DFT results

## HfN₄TaW₂ (Pmm2), ordering with Pmm2 symmetry, 67% of pairs unlike
rSCAN results
remark: doubtful: it includes the strain energy of another functional's geometry
energy measured from that of the Pmm2 ordering with an unlike-pair fraction of 44%: -24.67 meV per atom